Relaxed structures from a DFT study of these cases:
- O on C's site with added H near the interface of nitrided SiO2 on the polar faces of 4H-SiC
- O on C's site near the interface of nitrided SiO2 on the polar faces of 4H-SiC

They can include metastable forms and reference structures, such as a clean host or a free molecule. Learned potentials proposed many of the starting structures, and made any amorphous part.

A periodic cell (C82H4N13O63Si122, charge +1), relaxed in r2SCAN:
284
Lattice="11.0972 0 0 -0.4268 11.089 0 -0.4669 -0.38 26.8402" pbc="T T T"
C 7.988 0.71 0.531
C 2.028 2.068 0.705
C 6.349 6.524 0.746
C 3.291 7.295 0.682
C 0.214 7.957 0.676
C 10.133 2.948 0.786
N 5.413 9.573 0.848
N 5.011 1.39 0.907
C 1.221 5.069 0.854
N 8.382 8.791 0.87
N 2.454 10.259 0.927
N 10.545 10.978 0.884
N 7.102 3.622 0.959
N 4.2 4.297 0.962
N 9.258 5.833 1.002
Si 7.112 10.013 1.229
Si 1.579 0.333 1.34
Si 9.73 1.143 1.289
Si 6.687 1.916 1.329
Si 3.762 2.601 1.341
Si 5.035 7.859 1.258
Si 1.999 8.559 1.312
Si 10.05 9.296 1.277
Si 4.146 10.767 1.335
Si 0.768 3.344 1.409
Si 8.784 4.145 1.419
Si 5.849 4.788 1.424
Si 2.951 5.524 1.414
Si 8.057 7.084 1.391
Si -0.151 6.259 1.456
C 1.58 0.388 3.231
C 9.685 1.141 3.196
C 6.718 1.873 3.221
C 3.719 2.605 3.241
C 5.003 7.778 3.18
C 1.999 8.504 3.211
C 10.13 9.245 3.196
C 7.142 10.032 3.161
C 4.154 10.742 3.225
C 0.751 3.349 3.279
C 8.839 4.098 3.293
C 5.863 4.836 3.296
C 2.889 5.572 3.287
C -0.113 6.297 3.312
C 7.988 7.064 3.272
Si 6.3 0.153 3.832
Si 6.706 8.305 3.842
Si 3.719 9.01 3.828
Si 0.726 9.744 3.844
Si 8.846 10.494 3.826
Si 3.294 0.883 3.853
Si 0.297 1.622 3.852
Si 8.414 2.363 3.874
Si 5.432 3.097 3.883
Si 2.459 3.838 3.9
Si 10.554 4.572 3.914
Si 7.563 5.336 3.912
Si 4.59 6.07 3.892
Si 1.598 6.793 3.891
Si 9.696 7.547 3.895
C 6.32 0.154 5.719
C 3.3 0.884 5.745
C 0.29 1.632 5.738
C 3.724 9.008 5.736
C 0.731 9.743 5.746
C 8.849 10.486 5.745
C 8.421 2.362 5.777
C 5.438 3.098 5.782
C 2.453 3.842 5.795
C 10.556 4.581 5.804
C 7.563 5.331 5.801
C 4.586 6.068 5.789
C 1.594 6.796 5.79
C 9.695 7.544 5.792
C 6.702 8.289 5.762
Si 1.567 0.4 6.312
Si 4.195 10.747 6.296
Si 9.696 1.118 6.378
Si 6.719 1.866 6.394
Si 3.732 2.603 6.394
Si 0.741 3.343 6.398
Si 8.84 4.093 6.401
Si 5.857 4.828 6.412
Si 2.883 5.571 6.411
Si -0.12 6.315 6.408
Si 7.984 7.056 6.41
Si 5 7.79 6.399
Si 2.017 8.519 6.375
Si 10.127 9.264 6.397
Si 7.141 10.006 6.383
C 4.231 10.749 8.145
C 1.557 0.402 8.171
C 9.701 1.105 8.274
C 6.717 1.866 8.302
C 3.733 2.599 8.293
C 0.743 3.338 8.297
C 8.834 4.094 8.284
C 5.847 4.823 8.312
C 2.879 5.576 8.306
C -0.119 6.324 8.3
C 7.983 7.049 8.314
C 4.992 7.783 8.308
C 2.02 8.537 8.303
C 10.128 9.264 8.311
C 7.136 9.997 8.296
Si 2.493 10.317 8.613
Si -0.093 -0.105 8.915
Si 7.995 0.629 8.925
Si 5.006 1.353 8.904
Si 2.033 2.063 8.878
Si 10.097 2.839 8.866
Si 7.133 3.594 8.931
Si 4.143 4.328 8.948
Si 1.166 5.095 8.897
Si 9.273 5.812 8.933
Si 6.271 6.549 8.942
Si 8.415 8.774 8.937
Si 5.416 9.507 8.905
Si 3.287 7.303 8.957
Si 0.31 8.043 8.954
H 2.727 10.788 9.934
C 10.083 2.821 10.723
C 7.99 0.621 10.835
C 4.954 1.317 10.839
C 2.049 1.986 10.772
C 7.122 3.581 10.835
C 1.162 5.08 10.768
C 9.267 5.798 10.844
C 6.258 6.543 10.849
C 8.393 8.776 10.844
C 5.339 9.492 10.844
C -0.069 -0.124 10.857
C 4.132 4.322 10.869
C 3.249 7.31 10.892
C 0.293 8.031 10.889
Si 0.728 3.299 11.172
Si 8.857 4.051 11.447
Si 9.712 1.134 11.451
Si 6.693 1.851 11.455
Si 3.694 2.586 11.484
Si 5.855 4.812 11.491
Si 2.828 5.531 11.517
Si -0.125 6.254 11.513
Si 7.978 7.039 11.453
Si 4.972 7.744 11.518
Si 10.099 9.268 11.507
Si 7.096 10.001 11.468
O 2.327 10.154 11.563
Si 4.149 10.721 11.579
Si 1.534 0.397 11.664
Si 1.94 8.418 11.654
C 0.728 3.298 12.901
C 6.672 1.867 13.326
C 7.99 7.045 13.319
C 9.717 1.156 13.351
C 3.68 2.59 13.399
C 8.89 4.035 13.366
C 5.895 4.817 13.405
C 4.96 7.71 13.442
C 10.106 9.296 13.42
C 7.097 9.997 13.358
C 4.137 10.695 13.437
C 2.815 5.483 13.457
C -0.137 6.232 13.47
C 1.948 8.421 13.492
C 1.563 0.413 13.6
Si 8.396 2.346 13.942
Si 2.203 3.718 13.918
Si -0.389 4.368 13.917
Si 7.653 5.316 13.944
Si 6.262 0.152 14.001
Si 0.33 1.838 13.967
Si 5.418 3.116 14.017
Si 9.665 7.562 13.992
Si 6.695 8.249 13.997
Si 3.681 8.948 14.012
Si 8.794 10.54 13.971
Si 3.326 0.885 14.083
Si 4.546 5.943 14.08
Si 1.55 6.68 14.166
Si 0.697 9.713 14.161
C 0.713 3.307 15.227
H 6.707 8.251 15.477
O 8.394 2.183 15.581
O 7.941 5.433 15.557
O 3.484 8.907 15.63
O 8.552 10.729 15.603
N 6.311 0.408 15.733
O 3.643 0.971 15.695
O 4.548 5.673 15.716
N 9.498 7.751 15.701
N 5.382 3.101 15.773
N 1.618 6.747 15.928
N 0.726 9.394 15.892
Si 7.935 0.752 16.233
Si 5.073 1.469 16.343
H 0.693 3.294 16.316
Si 2.124 8.391 16.364
Si 8.97 6.295 16.466
O 10.336 5.415 16.741
Si 5.006 4.492 16.762
Si 10.453 8.744 16.758
Si 0.587 6.217 17.241
O 6.113 5.166 17.741
O 7.933 0.871 17.806
O 3.897 3.922 17.838
O 8.204 6.765 17.774
O 0.006 7.65 17.776
O 2.586 8.362 17.884
O 9.723 9.664 17.865
O 4.933 1.531 17.954
Si 6.859 6.346 18.558
O 1.15 5.623 18.655
O 5.939 7.671 18.708
O 0.285 0.622 18.822
Si 3.991 2.593 18.782
O 2.519 1.964 18.969
Si 10.002 10.46 19.245
Si 7.619 0.386 19.313
O 6.03 10.336 19.341
Si 2.467 8.83 19.414
O 2.072 10.397 19.385
Si 1.722 0.718 19.576
O 9.006 -0.228 19.826
Si 5.535 8.833 19.769
O 7.425 5.809 19.962
O 3.949 8.773 20.042
O 10.134 6.212 20.14
Si 0.675 6.355 20.07
O 1.428 7.813 20.144
O 7.395 1.74 20.16
O 4.612 2.838 20.239
O -0.381 9.792 20.574
Si 8.797 5.52 20.777
O 8.918 3.893 20.885
O 1.411 0.852 21.173
O 6.244 8.437 21.157
Si 7.91 2.712 21.365
O 1.187 5.612 21.416
Si 5.117 2.627 21.758
Si 0.206 10.662 21.839
O 6.54 3.387 21.93
O 5.417 1.077 22.15
O 8.571 6.15 22.236
O 7.583 10.43 22.17
O 8.65 1.835 22.511
Si 6.601 9.205 22.519
O 10.523 0.036 22.78
O 3.97 3.132 22.762
O 1.263 9.895 22.8
Si 8.969 0.325 23.007
Si 1.291 5.776 23.016
O 5.293 9.808 23.245
O 2.352 6.919 23.437
Si 5.269 0.239 23.528
Si 7.723 6.618 23.507
O 7.33 8.172 23.479
O 1.819 4.376 23.598
O 6.392 5.709 23.661
O -0.104 6.143 23.732
O 3.711 0.227 23.875
Si 3.183 3.665 24.056
Si 2.032 10.354 24.16
O 8.626 0.009 24.576
O 4.591 7.32 24.703
O 6.138 0.871 24.765
O 4.203 4.68 24.795
Si 5.298 5.863 24.828
O 8.627 6.536 24.825
Si 2.993 7.523 24.783
O 2.57 9.056 24.935
O 1.497 0.127 25.124
O 2.659 2.524 25.077
Si 10.121 6.057 25.091
O -0.053 2.162 25.196
O 8.268 2.373 25.339
Si 7.599 0.871 25.499
O 9.986 4.474 25.454
Si 1.421 1.652 25.669
Si 9.734 2.916 25.805
O 2.523 6.697 26.11
O -0.285 7.151 26.112
O 6.145 5.864 26.201
H 0.799 4.701 26.604

A periodic cell (C82H4N13O63Si122, charge +3), relaxed in r2SCAN:
284
Lattice="11.0972 0 0 -0.4268 11.089 0 -0.4669 -0.38 26.8402" pbc="T T T"
C 7.99 0.7 0.542
C 2.029 2.057 0.712
C 6.349 6.51 0.745
C 3.29 7.284 0.682
C 0.212 7.946 0.677
C 10.134 2.937 0.793
N 5.011 1.376 0.923
C 1.22 5.054 0.863
N 8.38 8.784 0.884
N 5.412 9.566 0.862
N 2.455 10.248 0.943
N 10.547 10.969 0.898
N 7.1 3.605 0.974
N 4.199 4.281 0.972
N 9.255 5.82 1.01
Si 7.11 10.008 1.231
Si 1.581 0.324 1.339
Si 9.732 1.135 1.291
Si 6.688 1.9 1.334
Si 3.76 2.586 1.341
Si 5.035 7.848 1.25
Si 1.998 8.547 1.31
Si 10.051 9.286 1.274
Si 4.146 10.756 1.338
Si 0.767 3.327 1.411
Si 8.783 4.131 1.416
Si 5.848 4.774 1.421
Si 2.951 5.511 1.408
Si -0.154 6.246 1.45
Si 8.055 7.073 1.387
C 1.583 0.375 3.247
C 9.69 1.131 3.213
C 6.716 1.856 3.24
C 5.002 7.768 3.185
C 1.998 8.492 3.223
C 10.13 9.236 3.206
C 7.137 10.025 3.179
C 4.15 10.731 3.242
C 3.719 2.59 3.255
C 0.75 3.331 3.293
C 8.837 4.085 3.299
C 5.862 4.824 3.3
C 2.889 5.558 3.29
C -0.116 6.284 3.314
C 7.987 7.055 3.276
Si 6.289 0.138 3.849
Si 6.706 8.295 3.837
Si 3.72 8.999 3.826
Si 0.725 9.735 3.844
Si 8.844 10.485 3.826
Si 3.294 0.869 3.861
Si 0.304 1.603 3.864
Si 8.413 2.351 3.874
Si 5.432 3.087 3.881
Si 2.459 3.825 3.895
Si 10.552 4.558 3.907
Si 7.563 5.327 3.905
Si 4.59 6.059 3.883
Si 1.596 6.778 3.879
Si 9.695 7.536 3.888
C 6.295 0.138 5.769
C 3.299 0.87 5.779
C 0.305 1.607 5.783
C 8.42 2.349 5.786
C 5.437 3.09 5.789
C 2.452 3.828 5.797
C 10.554 4.566 5.805
C 7.563 5.324 5.801
C 4.586 6.059 5.788
C 1.591 6.775 5.787
C 9.695 7.538 5.795
C 6.702 8.281 5.765
C 3.721 8.997 5.756
C 0.733 9.732 5.766
C 8.845 10.479 5.754
Si 1.586 0.371 6.341
Si 2.014 8.492 6.346
Si 4.168 10.727 6.335
Si 9.693 1.107 6.38
Si 6.715 1.861 6.395
Si 3.733 2.6 6.39
Si 0.741 3.337 6.393
Si 8.837 4.085 6.39
Si 5.859 4.823 6.402
Si 2.885 5.555 6.392
Si -0.126 6.3 6.391
Si 7.984 7.049 6.4
Si 5.006 7.776 6.389
Si 10.121 9.259 6.392
Si 7.14 9.993 6.383
C 1.602 0.357 8.297
C 9.7 1.105 8.284
C 6.71 1.86 8.307
C 3.733 2.599 8.298
C 0.74 3.331 8.303
C 8.829 4.092 8.28
C 5.851 4.821 8.309
C 2.882 5.556 8.293
C -0.126 6.312 8.289
C 7.988 7.05 8.312
C 5.002 7.773 8.306
C 2.015 8.485 8.299
C 10.13 9.272 8.321
C 7.137 9.994 8.3
C 4.174 10.724 8.285
Si 2.473 10.204 8.612
Si -0.112 -0.095 8.935
Si 7.989 0.628 8.921
Si 5.004 1.374 8.914
Si 2.04 2.085 8.88
Si 10.087 2.845 8.858
Si 7.133 3.596 8.925
Si 4.154 4.327 8.938
Si 1.168 5.098 8.877
Si 9.268 5.809 8.922
Si 6.283 6.542 8.935
Si 3.31 7.26 8.931
Si 0.288 8.024 8.928
Si 8.419 8.773 8.935
Si 5.445 9.478 8.922
C 10.068 2.854 10.722
C 7.968 0.632 10.836
C 4.962 1.348 10.828
C 2.045 2.088 10.765
C 7.126 3.6 10.832
C 1.164 5.133 10.759
C 9.27 5.816 10.838
C 6.279 6.548 10.842
C 8.431 8.792 10.842
C 5.421 9.474 10.843
O 2.635 10.016 10.82
C -0.089 -0.059 10.883
C 4.15 4.322 10.86
C 3.294 7.257 10.858
C 0.297 8.058 10.854
H 1.893 10.657 10.882
Si 0.693 3.401 11.151
Si 9.637 1.19 11.464
Si 6.694 1.887 11.457
Si 3.71 2.615 11.491
Si 8.845 4.084 11.45
Si 5.865 4.828 11.493
Si 2.852 5.518 11.504
Si -0.136 6.285 11.502
Si 7.989 7.057 11.451
Si 5.001 7.737 11.514
Si 1.972 8.317 11.546
Si 10.118 9.298 11.517
Si 7.137 9.995 11.474
Si 4.295 10.747 11.514
Si 1.169 0.895 11.835
C 0.714 3.277 12.89
C 6.66 1.889 13.32
C 7.987 7.066 13.313
C 4.103 10.713 13.348
C 9.693 1.181 13.37
C 3.675 2.617 13.389
C 8.881 4.057 13.371
C 5.894 4.836 13.405
C 2.81 5.5 13.434
C -0.136 6.258 13.446
C 4.958 7.721 13.426
C 1.962 8.504 13.367
C 10.1 9.321 13.408
C 7.092 10.011 13.357
C 1.551 0.446 13.608
Si 2.205 3.739 13.907
Si -0.409 4.402 13.914
Si 6.252 0.171 13.982
Si 3.33 0.912 14.048
Si 0.278 1.876 14.048
Si 8.368 2.374 13.963
Si 5.415 3.141 14.029
Si 7.646 5.345 13.953
Si 9.656 7.587 13.991
Si 6.69 8.262 14.002
Si 3.682 8.973 13.952
Si 8.777 10.552 13.985
Si 4.544 5.957 14.086
Si 1.554 6.72 14.122
Si 0.69 9.731 14.117
C 0.722 3.367 15.227
H 6.692 8.261 15.48
O 8.37 2.195 15.591
O 7.947 5.463 15.554
O 3.464 8.96 15.558
O 8.539 10.748 15.606
N 6.286 0.413 15.707
O 3.639 0.969 15.651
O 4.529 5.675 15.71
N 9.488 7.791 15.687
N 5.368 3.111 15.771
N 0.731 9.421 15.834
N 1.633 6.799 15.873
Si 7.907 0.757 16.245
Si 5.053 1.477 16.34
H 0.708 3.367 16.315
Si 2.132 8.438 16.341
Si 8.976 6.331 16.466
O 10.359 5.457 16.68
Si -0.638 8.787 16.735
Si 5.006 4.508 16.777
Si 0.607 6.255 17.211
O 6.129 5.193 17.716
O 0.032 7.69 17.728
O 7.885 0.875 17.808
O 3.906 3.932 17.847
O 8.217 6.79 17.775
O 2.609 8.407 17.847
O 9.753 9.711 17.84
O 4.903 1.529 17.94
O 1.159 5.649 18.614
Si 6.869 6.363 18.565
O 5.947 7.684 18.709
O 0.277 0.658 18.838
Si 3.987 2.599 18.798
O 2.51 1.987 18.975
Si 10.008 10.482 19.249
Si 7.605 0.386 19.33
O 6.012 10.345 19.349
Si 2.467 8.852 19.395
O 2.065 10.416 19.353
Si 1.719 0.736 19.588
O 8.995 -0.246 19.804
Si 5.531 8.839 19.779
O 7.44 5.802 19.951
O 3.941 8.775 20.028
O 10.146 6.204 20.114
Si 0.684 6.361 20.055
O 1.422 7.826 20.096
O 7.408 1.744 20.167
O 4.631 2.828 20.241
O -0.374 9.804 20.567
Si 8.811 5.518 20.776
O 8.931 3.894 20.89
O 1.428 0.848 21.186
O 6.237 8.439 21.164
Si 7.921 2.716 21.377
O 1.205 5.632 21.401
Si 5.131 2.623 21.769
Si 0.213 10.66 21.847
O 6.55 3.39 21.935
O 5.431 1.074 22.16
O 8.581 6.162 22.227
O 7.586 10.433 22.167
O 8.659 1.837 22.521
Si 6.606 9.207 22.525
O 10.527 0.034 22.782
O 3.978 3.124 22.764
O 1.265 9.885 22.805
Si 8.973 0.323 23.01
Si 1.305 5.774 23.007
O 5.301 9.805 23.258
O 2.369 6.912 23.439
Si 5.271 0.234 23.536
Si 7.731 6.621 23.501
O 7.343 8.175 23.481
O 1.826 4.369 23.579
O 6.397 5.714 23.66
O -0.091 6.138 23.727
O 3.711 0.221 23.878
Si 3.187 3.662 24.053
Si 2.036 10.344 24.163
O 8.627 0.007 24.579
O 4.598 7.316 24.738
O 6.133 0.867 24.782
O 4.205 4.677 24.798
Si 5.305 5.856 24.829
O 8.635 6.526 24.82
Si 2.998 7.517 24.789
O 2.571 9.049 24.947
O 1.503 0.117 25.135
O 2.659 2.528 25.086
Si 10.13 6.05 25.081
O -0.054 2.151 25.204
O 8.265 2.372 25.353
Si 7.598 0.868 25.497
O 9.996 4.47 25.465
Si 1.425 1.645 25.665
Si 9.736 2.911 25.802
O 2.513 6.689 26.116
O -0.283 7.14 26.117
O 6.154 5.839 26.206
H 0.795 4.679 26.612

A periodic cell (C82H4N13O63Si122, net moment 1 μB), relaxed in r2SCAN:
284
Lattice="11.0972 0 0 -0.4268 11.089 0 -0.4669 -0.38 26.8402" pbc="T T T"
C 7.979 0.686 0.54
C 2.02 2.043 0.708
C 6.335 6.497 0.75
C 3.28 7.271 0.685
C 0.201 7.932 0.678
C 10.123 2.924 0.791
N 5 1.359 0.915
C 1.208 5.04 0.851
N 8.366 8.768 0.879
N 5.4 9.548 0.858
N 2.443 10.233 0.932
N 10.536 10.954 0.89
N 7.088 3.589 0.966
N 4.19 4.263 0.96
N 9.239 5.805 0.995
Si 7.097 9.99 1.247
Si 9.722 1.119 1.302
Si 6.674 1.885 1.347
Si 5.022 7.834 1.27
Si 1.987 8.533 1.321
Si 10.037 9.272 1.287
Si 1.57 0.308 1.35
Si 3.753 2.57 1.354
Si 0.758 3.315 1.418
Si 8.768 4.117 1.425
Si 5.836 4.758 1.429
Si 2.941 5.493 1.411
Si 8.041 7.058 1.398
Si 4.133 10.74 1.351
Si -0.17 6.23 1.451
C 1.571 0.361 3.239
C 9.676 1.115 3.208
C 6.703 1.838 3.239
C 4.99 7.752 3.186
C 1.984 8.474 3.216
C 10.116 9.221 3.2
C 7.122 10.011 3.179
C 4.137 10.715 3.238
C 3.709 2.571 3.25
C 0.74 3.315 3.284
C 8.822 4.068 3.293
C 5.85 4.809 3.297
C 2.881 5.537 3.275
C -0.133 6.264 3.298
C 7.973 7.039 3.274
Si 3.707 8.985 3.844
Si 8.83 10.469 3.841
Si 6.271 0.122 3.871
Si 3.282 0.85 3.88
Si 0.292 1.586 3.876
Si 8.4 2.334 3.887
Si 5.42 3.071 3.897
Si 2.449 3.805 3.903
Si 10.539 4.54 3.912
Si 7.55 5.31 3.918
Si 4.577 6.044 3.896
Si 1.581 6.751 3.873
Si 9.684 7.52 3.896
Si 6.694 8.28 3.854
Si 0.712 9.72 3.855
C 1.573 6.736 5.744
C 3.705 8.981 5.748
C 0.718 9.714 5.749
C 6.272 0.121 5.773
C 3.285 0.854 5.776
C 0.292 1.587 5.767
C 8.406 2.331 5.784
C 5.427 3.075 5.79
C 2.444 3.805 5.788
C 10.539 4.543 5.792
C 7.552 5.308 5.801
C 4.574 6.045 5.787
C 9.684 7.52 5.786
C 6.69 8.267 5.766
C 8.828 10.463 5.753
Si 1.991 8.451 6.337
Si 1.575 0.351 6.377
Si 9.687 1.091 6.396
Si 6.702 1.842 6.417
Si 3.723 2.577 6.412
Si 0.73 3.313 6.401
Si 8.827 4.065 6.404
Si 5.846 4.809 6.42
Si 2.868 5.534 6.397
Si -0.136 6.276 6.391
Si 7.974 7.036 6.414
Si 4.988 7.77 6.407
Si 10.112 9.244 6.403
Si 7.12 9.983 6.407
Si 4.137 10.709 6.39
C 1.978 8.406 8.181
C 1.585 0.345 8.266
C 9.696 1.089 8.285
C 6.702 1.847 8.311
C 3.731 2.582 8.3
C 0.734 3.314 8.283
C 8.822 4.074 8.279
C 5.844 4.814 8.312
C 2.873 5.532 8.28
C -0.145 6.281 8.271
C 7.977 7.04 8.311
C 4.985 7.773 8.307
C 10.116 9.254 8.306
C 7.114 9.987 8.311
C 4.132 10.71 8.296
Si 2.404 10.117 8.745
Si -0.096 -0.115 8.949
Si 7.989 0.622 8.942
Si 2.033 2.063 8.903
Si 10.094 2.829 8.871
Si 7.128 3.586 8.94
Si 1.157 5.078 8.883
Si 9.259 5.793 8.93
Si 6.267 6.546 8.945
Si 3.277 7.251 8.921
Si 0.283 7.995 8.917
Si 8.407 8.771 8.944
Si 4.995 1.351 8.954
Si 4.142 4.312 8.95
Si 5.398 9.495 8.958
H 2.258 9.568 10.155
C 10.089 2.849 10.725
C 1.156 5.128 10.75
C 8.011 0.645 10.846
C 2.035 2.143 10.766
C 7.148 3.623 10.838
C 9.263 5.808 10.835
C 6.271 6.574 10.843
C 3.289 7.241 10.837
C 0.242 8.006 10.836
C 8.408 8.805 10.844
C -0.024 -0.084 10.873
C 5.043 1.421 10.855
C 4.154 4.34 10.862
C 5.341 9.534 10.875
Si 0.722 3.379 11.172
Si 8.867 4.082 11.447
Si 7.99 7.065 11.443
Si 9.738 1.158 11.458
Si 6.737 1.91 11.464
Si 3.718 2.631 11.48
Si 5.866 4.846 11.485
Si 2.84 5.542 11.494
Si -0.13 6.286 11.491
Si 4.965 7.774 11.498
Si 1.938 8.326 11.533
Si 10.136 9.299 11.488
Si 7.106 10.024 11.479
O 2.577 10.881 11.452
Si 4.209 10.868 11.614
Si 1.585 0.57 11.662
C 0.729 3.351 12.903
C 6.703 1.907 13.341
C 8.001 7.079 13.31
C 9.733 1.197 13.357
C 3.694 2.629 13.4
C 8.905 4.077 13.37
C 5.906 4.853 13.401
C 2.827 5.522 13.436
C 4.967 7.74 13.42
C 1.972 8.503 13.402
C 10.125 9.331 13.401
C 7.124 10.029 13.37
C -0.13 6.28 13.45
C 4.193 10.747 13.472
C 1.568 0.478 13.615
Si 2.213 3.765 13.911
Si -0.376 4.423 13.919
Si 7.662 5.354 13.936
Si 6.299 0.187 14.022
Si 0.342 1.889 13.975
Si 8.42 2.389 13.95
Si 5.434 3.152 14.011
Si 9.679 7.604 13.971
Si 6.7 8.279 13.982
Si 3.696 9.003 13.956
Si 8.821 10.575 13.966
Si 3.348 0.92 14.087
Si 4.552 5.982 14.064
Si 1.566 6.748 14.101
Si 0.721 9.77 14.106
C 0.726 3.365 15.229
H 6.702 8.264 15.464
O 8.433 2.229 15.594
O 7.942 5.478 15.553
O 3.491 8.93 15.579
O 8.588 10.769 15.605
O 3.67 1.015 15.707
O 4.552 5.705 15.708
N 9.507 7.795 15.685
N 6.353 0.453 15.756
N 5.402 3.138 15.774
N 0.747 9.429 15.849
N 1.628 6.786 15.887
Si 7.978 0.795 16.237
Si 5.102 1.506 16.343
H 0.712 3.353 16.318
Si 2.138 8.425 16.318
Si 8.981 6.342 16.447
Si 5.014 4.525 16.748
O 10.342 5.458 16.726
Si -0.617 8.786 16.723
Si 0.604 6.258 17.2
O 6.125 5.196 17.731
O 0.028 7.691 17.75
O 7.988 0.906 17.816
O 3.915 3.955 17.843
O 8.224 6.8 17.77
O 2.602 8.409 17.845
O 9.762 9.704 17.848
O 4.962 1.568 17.96
Si 6.877 6.371 18.539
O 1.155 5.655 18.624
O 5.957 7.696 18.697
O 0.294 0.663 18.842
Si 4.013 2.624 18.78
O 2.542 1.993 18.987
Si 10.022 10.483 19.235
Si 7.647 0.403 19.305
O 6.05 10.36 19.327
Si 2.479 8.857 19.377
O 2.082 10.424 19.376
Si 1.739 0.746 19.581
Si 5.548 8.859 19.749
O 9.022 -0.232 19.83
O 7.437 5.823 19.946
Si 0.686 6.38 20.039
O 3.96 8.8 20.013
O 10.144 6.232 20.131
O 1.447 7.835 20.114
O 7.418 1.745 20.17
O 4.635 2.863 20.243
O -0.36 9.806 20.563
Si 8.806 5.535 20.762
O 8.93 3.907 20.885
O 6.249 8.458 21.142
O 1.43 0.863 21.184
Si 7.93 2.72 21.37
O 1.194 5.641 21.394
Si 5.134 2.63 21.759
Si 0.22 10.668 21.834
O 6.559 3.386 21.944
O 5.428 1.077 22.147
O 8.569 6.157 22.225
O 7.587 10.44 22.177
O 8.675 1.843 22.516
Si 6.604 9.212 22.51
O 10.532 0.032 22.778
O 3.986 3.12 22.769
O 1.271 9.893 22.795
Si 8.98 0.329 23.012
Si 1.29 5.776 22.997
O 5.293 9.806 23.237
O 2.344 6.919 23.439
Si 5.273 0.237 23.523
Si 7.719 6.617 23.497
O 7.328 8.172 23.468
O 1.826 4.37 23.558
O 6.387 5.71 23.658
O -0.106 6.121 23.724
O 3.714 0.228 23.869
Si 3.179 3.659 24.048
Si 2.038 10.352 24.155
O 8.634 0.008 24.58
O 4.586 7.315 24.7
O 6.141 0.857 24.765
O 4.193 4.679 24.79
Si 5.292 5.858 24.828
O 8.626 6.527 24.812
Si 2.988 7.519 24.786
O 2.576 9.055 24.931
O 1.498 0.122 25.117
O 2.641 2.527 25.072
Si 10.118 6.04 25.085
O -0.062 2.148 25.2
O 8.257 2.362 25.346
O 9.974 4.457 25.449
Si 7.597 0.856 25.51
Si 1.415 1.642 25.674
Si 9.726 2.9 25.813
O 2.515 6.691 26.108
O -0.293 7.132 26.108
O 6.134 5.85 26.201
H 0.785 4.662 26.601
